1. hcp Ru(0001) / ~10 Å melt-quenched W₂B / hcp Ru(0001) junction, minimum-energy sample out of 3 small ones, bottom layer first, close-packed directions ∥: r²SCAN (remark: a learned potential made the glass; the film has reacted with the leads) mean Bader charge of the interlayer's B atoms -0.81 e, mean Bader charge of the interlayer's W atoms 0.48 e